CoGa3 in Cmcm
functional: r²SCAN
interband ε2 (0.5 eV): 23
interband ε2 (0.75 eV): 40
interband ε2 (1 eV): 33
interband ε2 (1.25 eV): 34
interband ε2 (1.5 eV): 28
interband ε2 (2 eV): 39

CuLa2Rh in Amm2
functional: r²SCAN
interband ε2 (0.5 eV): 68
interband ε2 (0.75 eV): 44
interband ε2 (1 eV): 23
interband ε2 (1.25 eV): 16
interband ε2 (1.5 eV): 20
interband ε2 (2 eV): 19

CaMg6Zn6 in P6/mmm
functional: r²SCAN
interband ε2 (0.5 eV): 108
interband ε2 (0.75 eV): 96
interband ε2 (1 eV): 66
interband ε2 (1.25 eV): 43
interband ε2 (1.5 eV): 40
interband ε2 (2 eV): 24

NbV5Ir2 in P-4m2
functional: r²SCAN
interband ε2 (3 eV): 18
interband ε2 (5 eV): 11

Pt2ZnGa3 in Pmc21
functional: r²SCAN
interband ε2 (3 eV): 17
interband ε2 (5 eV): 8.6

Ca2LaS4Sc in P2/m
functional: r²SCAN
interband ε2 (3 eV): 0.72
interband ε2 (5 eV): 5.0

Cu2Ga2Sr in I4/mmm
functional: r²SCAN
interband ε2 (3 eV): 4.5
interband ε2 (5 eV): 5.9

Ba8RhAu2Ga in Cmmm
functional: r²SCAN
interband ε2 (0.5 eV): 28
interband ε2 (0.75 eV): 28
interband ε2 (1 eV): 24
interband ε2 (1.25 eV): 22
interband ε2 (1.5 eV): 19
interband ε2 (2 eV): 9.8